DFT results

We ran PET-OMat-S (machine-learned potential) on BaSiN2 [I-42d, tetragonal] (+0.8% (110) biaxial strain) and found that its strain energy Es is 0.818 meV atom⁻¹ and its avg. in-plane stress (+ = tension) is 1.129 GPa.

We ran rigid-ion Morse (force field) on dimagnesium silicate [P-3m1, trigonal] (ε_[11-20] = +1.2%, uniaxial) and found that its strain energy Es is 0.478 meV atom⁻¹ and its uniaxial normal stress (compression negative) is 1.171 GPa.

We ran PBEsol on NiPdAg2O4 (nickel palladium silver oxide) [P2/m, monoclinic] (+2% (001) biaxial strain) and found that its strain energy Es is 5.342 meV atom⁻¹ and its avg. in-plane stress (+ = tension) is 3.419 GPa.

We ran r2SCAN on Ga2SSe2 [Imm2] (+2% biaxial strain in the (001) plane) and found that its strain energy Es is 4.215 meV atom⁻¹ and its avg. in-plane stress (+ = tension) is 1.450 GPa.

We ran PBEsol on Al3GaBP5 [R3m, rhombohedral] (-2% (0001) biaxial strain) and found that its strain energy Es is 9.222 meV atom⁻¹ and its avg. in-plane stress (+ = tension) is -4.075 GPa.

We ran AM05 on Ge3Si7 [R3m, rhombohedral] (+0.75% (0001) biaxial strain) and found that its strain energy Es is 1.454 meV atom⁻¹ and its avg. in-plane stress (+ = tension) is 1.486 GPa.

We ran MACE-MPA-0 (machine-learned potential) on TaNb3AsBi3 [Pmm2, orthorhombic] (+2.4% strain along [010], no Poisson relaxation) and found that its strain energy Es is 7.476 meV atom⁻¹ and its uniaxial normal stress (compression negative) is 4.345 GPa.

When Sn3Ti2S7Se3 [P3m1, trigonal] (ε_[11-20] = -0.75%, uniaxial) is calculated with PET-OMAD-S+D3(BJ) (machine-learned potential) (remark: doubtful), the strain energy Es is 0.389 meV atom⁻¹ and the uniaxial normal stress (compression negative) is -0.861 GPa.

When Al2S2ClBr [Cm, monoclinic] (-1.2% (010) biaxial strain) is calculated with rVV10, the strain energy Es is 1.016 meV atom⁻¹ and the avg. in-plane stress (+ = tension) is -0.472 GPa.

When NbTaSi2C4 [P3m1, trigonal] (-3% (10-10) biaxial strain) is calculated with HSE06, the strain energy Es is 32.32 meV atom⁻¹ and the avg. in-plane stress (+ = tension) is -14.81 GPa.

When MgTiN2 [R-3m] (+3% biaxial strain in the (0001) plane, other dimensions held) is calculated with PET-OMAD-S (machine-learned potential), the strain energy Es is 28.54 meV atom⁻¹ and the avg. in-plane stress (+ = tension) is 14.74 GPa.

When SrCu2O2 (strontium copper oxide) [I41/amd, tetragonal] (+1.6% strain along [110], no Poisson relaxation) is calculated with CHGNet 0.3.0 (machine-learned potential), the strain energy Es is 1.019 meV atom⁻¹ and the uniaxial normal stress (compression negative) is 1.401 GPa.

We ran r2SCAN on Y2CS [R3m, rhombohedral] (-0.75% (11-20) biaxial strain) and found that its strain energy Es is 1.637 meV atom⁻¹ and its avg. in-plane stress (+ = tension) is -1.826 GPa.

We ran WC on In2RbKAs2O [Cm, monoclinic] (shear strain of +0.75% between the [010] and [100] directions) and found that its strain energy Es is 0.090 meV atom⁻¹ and its shear stress σs is 0.143 GPa.

When Ga3BP4 [R3m, rhombohedral] (ε_[0001] = +1%, uniaxial) is calculated with PET-MAD-S 1.6 (machine-learned potential), the strain energy Es is 1.150 meV atom⁻¹ and the uniaxial normal stress (compression negative) is 2.043 GPa.

When Ga2AlP3 [I-4m2] (+3% biaxial strain in the (001) plane, other dimensions held) is calculated with PBEsol, the strain energy Es is 20.50 meV atom⁻¹ and the avg. in-plane stress (+ = tension) is 5.112 GPa.

When wurtzite indium monophosphide [P63mc, hexagonal] (ε_[1-100] = +1%, uniaxial) is calculated with r2SCAN, the strain energy Es is 0.751 meV atom⁻¹ and the uniaxial normal stress (compression negative) is 0.954 GPa.

When SnPb3STe3 [R3m, rhombohedral] (ε_[0001] = +1%, uniaxial) is calculated with AM05, the strain energy Es is 0.414 meV atom⁻¹ and the uniaxial normal stress (compression negative) is 0.419 GPa.

We ran r²SCAN+rVV10 on boron monophosphide [P-6m2, hexagonal] (-3% strain along [1-100], no Poisson relaxation) and found that its strain energy Es is 20.00 meV atom⁻¹ and its uniaxial normal stress (compression negative) is -13.27 GPa.

When Ga5AlP2As4 [R3] (+3.6% uniaxial strain along [1-100]) is calculated with PBEsol, the strain energy Es is 9.826 meV atom⁻¹ and the uniaxial normal stress (compression negative) is 3.927 GPa.

When CsRbLi2I4 (cesium rubidium lithium iodide) [Imm2, orthorhombic] (ε_biax = +2% in the (100) plane, all other strains zero) is calculated with r2SCAN, the strain energy Es is 2.889 meV atom⁻¹ and the avg. in-plane stress (+ = tension) is 0.531 GPa.

When γ′-tetracobalt nitride (ε_biax = +2.4% in the (001) plane, all other strains zero) is calculated with SevenNet-l3i5 (machine-learned potential), the strain energy Es is 15.88 meV atom⁻¹ and the avg. in-plane stress (+ = tension) is 9.914 GPa.

We ran HSE06 on β-plumbic oxide [P42/mnm, tetragonal] (+2.4% (100) biaxial strain) and found that its strain energy Es is 7.622 meV atom⁻¹ and its avg. in-plane stress (+ = tension) is 3.850 GPa.

We ran PBEsol on wurtzite beryllium monoxide (+2% (10-10) biaxial strain) and found that its strain energy Es is 7.812 meV atom⁻¹ and its avg. in-plane stress (+ = tension) is 9.221 GPa.

When alpha-dilithium oxide (ε_[001] = -1%, uniaxial) is calculated with PET-MAD-S 1.6 (machine-learned potential), the strain energy Es is 0.551 meV atom⁻¹ and the uniaxial normal stress (compression negative) is -2.280 GPa.

When AgAuAl2O4 (silver gold aluminum oxide) [P-6m2, hexagonal] (ε_[0001] = +1%, uniaxial) is calculated with r²SCAN+D3(BJ), the strain energy Es is 1.493 meV atom⁻¹ and the uniaxial normal stress (compression negative) is 4.795 GPa.

When MgCdS2 (magnesium cadmium sulfide) [R3m, rhombohedral] (ε_[0001] = -0.5%, uniaxial) is calculated with revTPSS, the strain energy Es is 0.144 meV atom⁻¹ and the uniaxial normal stress (compression negative) is -0.332 GPa.

We ran PBEsol on Ga5PAs3Sb [R3m] (+0.75% uniaxial strain along [11-20]) and found that its strain energy Es is 0.242 meV atom⁻¹ and its uniaxial normal stress (compression negative) is 0.622 GPa.

When zinc-blende CdSe [F-43m] (-2.4% uniaxial strain along [111]) is calculated with AM05, the strain energy Es is 2.889 meV atom⁻¹ and the uniaxial normal stress (compression negative) is -1.375 GPa.

When NiAu3 intermetallic [P4/mmm, tetragonal] (ε_biax = -4.5% in the (001) plane, all other strains zero) is calculated with EAM (force field), the strain energy Es is 74.42 meV atom⁻¹ and the avg. in-plane stress (+ = tension) is -19.15 GPa.

When Hf2SnSSe5 [Cm] (+1% uniaxial strain along [010]) is calculated with r²SCAN+D3(BJ), the strain energy Es is 0.825 meV atom⁻¹ and the uniaxial normal stress (compression negative) is 1.031 GPa.

When Rb4ClBr3 [Pm-3m, cubic] (ε_[110] = +1.2%, uniaxial) is calculated with PET-MAD-S 1.6+D3(BJ) (machine-learned potential), the strain energy Es is 0.267 meV atom⁻¹ and the uniaxial normal stress (compression negative) is 0.181 GPa.